Calculated properties

r²SCAN+rVV10 predicts that the band of the twist of GeH2 bonded to Ge and Si (one mode per cell) at the reacting site after the step Ge2H6(g) → Ge2H5* + H* (at two bonded surface atoms (bare Si and bare Si)) on otherwise hydrogen-terminated Si(110) surface (simulation cell of 1.3 nm²) (remark: the product may have lower forms) has a share of the named motion in the band of 62 %.
r²SCAN+rVV10 gives the reaction P=O + HCl → P(Cl)-OH of one molecule with one P=O bond in Si28B6P4O75 model of BPSG with three B and two P for every 14 Si (at one 1.45 Å bond picked for a low transition state and for a low product, with the attacked P bonded to 4 O, and the double bond's O to 1 P, with the molecule beside it, before it reacts) (remark: the glass is a bond-switching model) a distance from the attacked P to the double bond's O of 1.47 Å, a distance from the attacked P to the molecule's Cl of 3.36 Å, a distance from the molecule's Cl to the transferred H of 1.38 Å and a distance from the double bond's O to the transferred H of 1.46 Å.
DFT-HSE06 gives a nearest-neighbor N_O–Li_i pair in monoclinic gallium oxide (charge +1, spin 1/2, on the O site with 3 Ga at a mean 1.87 Å, about C1 symmetry, nucleus: N with 3 Ga at 1.89 to 1.95 Å, part of the defect and with the most spin) a principal ¹⁴N hyperfine value (smallest in size) of -6.81 MHz, a principal ¹⁴N hyperfine value (middle in size) of -6.92 MHz, a principal ¹⁴N hyperfine value (largest in size) of 118 MHz and a core-polarization part of the isotropic ¹⁴N hyperfine coupling of -41.8 MHz.
HSE06 ΔSCF on r²SCAN geometries predicts that an In atom (with a share of the trapped electrons; neighbours O at 2.13, 2.19, 2.23, 2.30 and 2.47 Å; nearest metal Zn at 2.66 Å; 2.08 Å from the defect) at an O vacancy (charge 0; the missing O was bonded to 2 In, 1 Ga and 1 Zn; nearest metals Zn at 1.7 Å, In at 2.1 Å, In at 2.1 Å, Ga at 2.5 Å and In at 3.3 Å) in In-Ga-Zn oxide (amorphous, 1:2:1 metal atomic ratio) (remark: not checked against measurements; a learned potential made the glass) has a core-level In 3d binding-energy shift (relative to its element's mean in the defect-free film) of -0.82 eV.
DFT-r2SCAN predicts that an O atom (bonded to 1 In, 1 Ga and 1 Zn; 2.80 Å from the defect) at an O vacancy holding two H (charge +2; as one H on metal and a hydroxyl; the missing O was bonded to 1 In and 2 Ga; nearest metals Ga at 1.9 Å, In at 1.9 Å, Ga at 3.1 Å, Ga at 3.2 Å and Ga at 3.6 Å) in In-Ga-Zn oxide (amorphous, 2:3:1 metal atomic ratio) (remark: not checked against measurements; a learned potential made the glass; includes a lasting rearrangement of the glass; without the cell's charged background, about 0.2 eV higher per unit of positive charge; with the core hole its sign may differ) has an initial-state O 1s binding-energy shift (relative to its element's mean in the defect-free film) of -0.11 eV and an initial-state O 1s binding-energy shift (relative to the same atom without the defect) of 0.06 eV.
HSE06 ΔSCF predicts that a Hf atom (bonded to 7 O at 2.03 to 2.35 Å; 2.8 Å from the defect's centre; 3.1 Å into the amorphous HfO2 from the interface) at an O vacancy with added H (charge +1; 1.7 Å into the amorphous HfO2 from the interface) in a stack of HfO2 on Si(001) (remark: atoms' shifts narrowly missed their lab check; one small model of the interface; atoms move off their sites; the passivant doesn't stay bonded at the defect; the frozen core made Hf's shifts 21% too large in test molecules) has a core-level Hf 4f binding-energy shift (relative to the same atom without the defect) of 0.30 eV.
DFT-r2SCAN gives a Sc_Al center in α-alumina (lowest-energy structure taken separately for each charge) (remark: not checked against measurements) a relaxation volume (charge 0) of 7.8 Å³, a slope of the formation energy with tensile biaxial strain in the (001) plane (charge 0) of -220 meV/% and a slope of the formation energy with tensile strain under uniaxial stress along [100] (charge 0) of -78 meV/%.
DFT-HSE06 gives interstitial hydrogen near the HfO2/Ge(001) heterointerface (3.8 Å into the amorphous HfO2 from interface 1, the upper (001) face of Ge against HfO2, bonded to 1 O at charge +1, bonded to 3 Hf at charge -1) (remark: one site in one model; a metastable level; includes a wider rearrangement of the stack; its rebonding leaves an atom further out short of a bond; this method missed its lab check; includes rebonding) a vertical level above valence band of Ge (charge 0 to -1) of 0.38 eV, a relaxation energy after the vertical transition (charge 0 to -1) of 0.29 eV and a mass-weighted displacement ΔQ between the charge states (0/-1) of 4.1 amu^½ Å.
optB88-vdW//rev-vdW-DF2 gives the reaction TiF4* → TiF3* + F* on Si-terminated C54-TiSi2(111) precovered with 10.3 Cl per nm² (1.36 nm² cell) (remark: the same calculation in rev-vdW-DF2 missed its lab check on clean surfaces' barriers; the surface itself rearranges; the layer rearranges into a lower form than its reference; counts from the reactant's rearranged layer; the top may be too high, as its layer is in a higher form than the reactant's; may include a further rebuilding of the surface; a lower path, on which other bonds change too, may exist; only an estimate, as no saddle converged) an activation barrier from the adsorbed reactant of 2.57 eV.
r²SCAN with a full core hole gives an O atom (neighbours Ga at 1.88 Å (which has 4 O), Zn at 1.98 Å (4 O), In at 2.12 Å (6 O)) in In-Ga-Zn oxide (amorphous, 4:1:1 metal atomic ratio) (quenched structure 7, no defects, broadening of 1 eV, energy axis shifted so the ZnO peak matches experiment) (remark: not checked against measurements; a learned potential made the glass) a peak cross-section of the O K-edge absorption (1st of 3 peaks) of 0.99 Mb, a peak cross-section of the O K-edge absorption (2nd of 3 peaks) of 1.02 Mb and a peak cross-section of the O K-edge absorption (3rd of 3 peaks) of 0.42 Mb.
rev-vdW-DF2 gives Si/Ti-terminated Ti5Si3(0001) with an adlayer of N atoms (A = 1.44 nm²) (remark: not checked against measurements; the surface itself rearranges; the program warned about an electronic state) a mean formation energy per adsorbate (6.3 per nm², against N2(g)) of -2.46 eV, a mean formation energy per adsorbate (9.0 per nm², against N2(g)) of -2.05 eV and a mean formation energy per adsorbate (12.5 per nm², against N2(g)) of -1.82 eV.
DFT-r2SCAN gives an O atom (bonded to 2 In and 2 Zn; 2.68 Å from the defect) at interstitial H (charge +1; as a hydroxyl; nearest metals Zn at 2.2 Å, Zn at 2.3 Å, Zn at 2.4 Å, Zn at 2.5 Å and Zn at 2.6 Å) in amorphous In-Zn oxide (In:Zn = 1:5) (remark: not checked against measurements; a learned potential made the glass; without the cell's charged background, about 0.2 eV higher per unit of positive charge; with the core hole its sign may differ) an initial-state O 1s binding-energy shift (relative to its element's mean in the defect-free film) of 0.44 eV and an initial-state O 1s binding-energy shift (relative to the same atom without the defect) of 0.05 eV.